DFT results

Ni at the Σ11 (113)[1-10] symmetric tilt grain boundary in fcc Cu, substituting for Cu, 4.72 solute atoms per nm² / DFT-r2SCAN (remark: the solute's site lies off the boundary plane) / minimum Ni-Cu internuclear distance: 2.48 Å / Ni solute Bader net charge: -0.08 e / dilation normal to the GB plane relative to the clean GB: -0.06 Å